Simulation summary

Compound & System & Theory & Remark & min. Si-Si bond distance [Å] & Longest Si-Si bond distance [Å] & d(Si–O_ads) [Å] \\
\hline
OH–Si(111) with 100% coverage of the atop sites & surface Si atom (bonded to 3 Si, and to O of the adsorbate; 2.4 Å below the adsorbate-free surface's top heavy atom) beside reacted MoO2Cl2 (split into Cl2MoO (on O) and O (on Si)), coverage 0.87 per nm² & r²SCAN+rVV10 & an idealized termination; other products may be lower & 2.30 & 2.37 & 1.72 \\